Calculated properties

clean (001) face of HfO$_{2}$ in the monoclinic phase, Cl atom (bonded to Si, and to 2 Hf of the surface; one of 2 alike) of intact adsorbed SiCl4, coverage 0.95 per nm² by r²SCAN+rVV10 (remark: the surface is metastable, as it has a lower form; at best metastable, as a reacted form is lower) → bond length d(Cl-Si) 2.20 Å, shortest Cl–Hf bond length to the surface 2.61 Å, longest adsorbate–surface Cl–Hf bond 3.13 Å, Δz above the uppermost heavy atom of the adsorbate-free surface 1.3 Å